First-principles data

1. MgIn2SiO6 in R-3: r2SCAN+D3(BJ) atomic volume 10.1 Å³ per atom
2. Zr4Nb3 in I4/mmm: PBEsol atomic volume 19.8 Å³ per atom
3. W3MoS2Se6 in P3m1, (0001) biaxial strain, ε = -0.75%: r2SCAN+D3(BJ) atomic volume 19.6 Å³ per atom
4. Si3C in C2/m, (001) biaxial strain, ε = -1.5%: PET-OMat-S (machine-learned potential) atomic volume 14.8 Å³ per atom
5. Hf2InB2 in Cmmm: PBEsol atomic volume 14.5 Å³ per atom
6. Pt2Te in P6_3/mmc: r2SCAN atomic volume 19.6 Å³ per atom
7. TlAu2Sb in Pm: r2SCAN atomic volume 23.3 Å³ per atom
8. AgCuAl2Te4 in I-42m: HISS atomic volume 28.9 Å³ per atom